Calculations on an O atom (bonded to 1 In and 3 Zn; 3.80 Å from the defect) at interstitial H (charge -1; as a hydroxyl; nearest metals Zn at 2.4 Å, Ga at 2.4 Å, Zn at 2.7 Å, In at 3.1 Å and In at 3.3 Å) in amorphous InGaZnO4 (a-InGaZnO4) with HSE06 on r²SCAN geometries (remark: such values missed their lab check; a learned potential made the glass; metals trap two of the electrons, and in HSE06 such forms are almost never as stable as charge +1; includes a lasting rearrangement of the glass) yield a ¹⁷O quadrupolar coupling constant C_Q of 3.09 MHz.